| Formula | Symmetry | Case | Functional | Remark | Cell volume per atom [Å3/atom] |
|---|---|---|---|---|---|
| GeSiO4 | Cc | +2% biaxial strain in the (100) plane | BLYP | - | 16.0 |
| SnSiGe<sub>2</sub>O<sub>8</sub> | P-1, #2 | +0.5% equibiaxial strain in (001) | BLYP | - | 10.4 |
| BaSrTi<sub>2</sub>O<sub>6</sub> | Amm2, #38 | +3% equibiaxial strain in (001) | rigid-ion Morse (force field) | doubtful | 13.0 |
| ordered AlSb<sub>0.5</sub>As<sub>0.5</sub> | P-4m2, #115 | - | DFT-r2SCAN | - | 26.1 |